DFT results

Task: estimate the r2SCAN+rVV10 result for a C atom (in C4H10AlO; bonded to 3 H and Al) of reacted AlMe2(OiPr) (split into C4H10AlClO (with Cl from the slab, with no bond to the surface) and CH3 (on Si)) on Cl-terminated Si(111) (one Cl per top-layer Si atom) (at a coverage of 0.87/nm²) (remark: other products may be lower).
Answer: carbon–hydrogen bond length 1.09 Å, carbon–aluminum bond length 1.93 Å and z coordinate relative to the highest non-hydrogen atom of the slab without adsorbate 3.1 Å

Q: What does r2SCAN+rVV10 give for a C atom (in C6H14NSi; bonded to 2 H and C, and to Si of the surface; C-C 1.54 Å, C-surface Si 1.89 Å) of reacted SiH3(NiPr2) (split into C6H14NSi (on N and Si), H (on Si) and 2 × H (on N)) on bare β-Si3N4(0001) (coverage 0.67 per nm²) (remark: the surface is metastable, as it has a lower form; other products may be lower)?
A: The carbon–hydrogen bond length is 1.09 Å and the z coordinate relative to the highest non-hydrogen atom of the slab without adsorbate is 1.4 Å.